Calculated properties

AM05 gives Pb2CdSnTe4 (space group R3m) (remark: doubtful: it includes the strain energy of another functional's geometry) an E_f of -0.33 eV/atom.

HSE06 gives Ir3Pd (space group Pmmn) (lattice fixed to that of Co3Pd) a calculated bandgap of 0.00 eV.

WC predicts that Ba6ZnAu (space group I4/mmm) (remark: doubtful: it includes the strain energy of another functional's geometry) has an E_f of -0.04 eV/atom.

PET-OMAD-S (machine-learned potential) gives Sr10N4SeS3 (space group P1) (remark: without LO-TO splitting) a highest-frequency Γ mode without LO–TO splitting of 406 cm^-1.